DFT results

* Tl2CdMnCl6 (R-3): r2SCAN+U+rVV10 thallium electric field gradient (Vzz) 5.06 ×10²¹ V/m², asymmetry parameter of the electric field gradient at Tl 0.01, cadmium electric field gradient (Vzz) 1.14 ×10²¹ V/m², asymmetry parameter of the electric field gradient at Cd 0.04, manganese electric field gradient (Vzz) 0.41 ×10²¹ V/m², asymmetry parameter of the electric field gradient at Mn 0.02